DFT results

With r2SCAN on HSE06 geometries, we obtain for C on O's site next to F on O's site in HfZrO4 (space group Pc) (polar orthorhombic phase, Hf and Zr in alternate (001) planes, charge 0, spin 1/2, on the O site with 1 Hf and 2 Zr at a mean 2.11 Å and the O site with 2 Hf and 2 Zr at a mean 2.19 Å, about C1 symmetry, nucleus: O with 2 Zr at 2.13 to 2.25 Å and 2 Hf at 2.15 to 2.25 Å, 2.55 Å from the atom with the most spin) (remark: this charge is never the stable one; in a test radical the isotropic part was over 25% off the all-electron value) an isotropic ¹⁷O hyperfine constant A_iso of -32.0 MHz and a ¹⁷O dipolar hyperfine coupling T (A∥ = a_iso + 2T) of -9.46 MHz.
Calculations on a complex of Hf-site Zr and Hf-site Y in monoclinic hafnium oxide (charge 0, spin 1/2, about C1 symmetry, nucleus: O with 3 Hf at 2.04 to 2.16 Å, 2.74 Å from the atom with the most spin) with DD-PBE0 on HSE06 geometries yield an isotropic ¹⁷O hyperfine constant A_iso of -10.5 MHz, a ¹⁷O dipolar hyperfine coupling T (A∥ = a_iso + 2T) of -11.6 MHz, a ¹⁷O quadrupole coupling constant of -1.41 MHz and a ∫(ρ↑ − ρ↓) dV over the atom's Voronoi cell of 0.067 electrons.
With PBEsol on HSE06 geometries, we obtain for a complex of Zr-site Si and Zr-site Ca in monoclinic zirconia (space group P21/c) (charge -1, spin 1/2, about C1 symmetry, nucleus: O with 3 Zr at 2.03 to 2.14 Å, 2.73 Å from the atom with the most spin) (remark: this charge is never the stable one) an isotropic ¹⁷O hyperfine constant A_iso of -4.84 MHz, a ¹⁷O dipolar hyperfine coupling T (A∥ = a_iso + 2T) of -7.16 MHz, a ¹⁷O quadrupole coupling constant of -0.44 MHz and a ∫(ρ↑ − ρ↓) dV over the atom's Voronoi cell of 0.046 electrons.
With PBEsol on HSE06 geometries, we obtain for Al-site Os in alpha-alumina (space group R-3c) (charge -2, spin 1/2, about C1 symmetry, nucleus: O with 3 Al at 1.74 to 1.89 Å and 1 Os at 2.39 Å, 2.39 Å from the atom with the most spin) (remark: this charge is never the stable one) an isotropic ¹⁷O hyperfine constant A_iso of -152 MHz, a ¹⁷O dipolar hyperfine coupling T (A∥ = a_iso + 2T) of -20.0 MHz, a ¹⁷O quadrupole coupling constant of 1.55 MHz and a ∫(ρ↑ − ρ↓) dV over the atom's Voronoi cell of 0.144 electrons.
With r2SCAN on HSE06 geometries, we obtain for a complex of a Li interstitial and O-site N in low quartz (silica) (charge +1, spin 1/2, about C1 symmetry, nucleus: O with 2 Si at 1.59 to 1.62 Å, 2.75 Å from the atom with the most spin) (remark: in a test radical the isotropic part was over 25% off the all-electron value) an isotropic ¹⁷O hyperfine constant A_iso of -2.09 MHz and a ¹⁷O dipolar hyperfine coupling T (A∥ = a_iso + 2T) of -6.09 MHz.
With r2SCAN on HSE06 geometries, we obtain for a complex of the O vacancy and O-site F in HfSiO4 (hafnium silicate) (space group I41/amd) (charge 0, spin 1/2, about Cs symmetry, nucleus: O with 1 Si at 1.63 Å and 2 Hf at 2.12 to 2.25 Å, 3.03 Å from the atom with the most spin, mean of 2 alike) (remark: this charge is never the stable one; in a test radical the isotropic part was over 25% off the all-electron value) an isotropic ¹⁷O hyperfine constant A_iso of -31.1 MHz and a ¹⁷O dipolar hyperfine coupling T (A∥ = a_iso + 2T) of -6.46 MHz.
Calculations on a complex of Ga-site Mg and O-site C in beta-gallium oxide (space group C2/m) (charge +2, spin 1/2, on the O site with 3 Ga at a mean 1.91 Å and the Ga site with 6 O at a mean 2.00 Å, about C1 symmetry, nucleus: O with 1 C at 1.37 Å and 2 Ga at 1.94 to 2.19 Å, 1.37 Å from the atom with the most spin) with PBEsol on HSE06 geometries yield an isotropic ¹⁷O hyperfine constant A_iso of -3.03 MHz, a ¹⁷O dipolar hyperfine coupling T (A∥ = a_iso + 2T) of -14.1 MHz, a ¹⁷O quadrupole coupling constant of -6.28 MHz and a ∫(ρ↑ − ρ↓) dV over the atom's Voronoi cell of 0.084 electrons.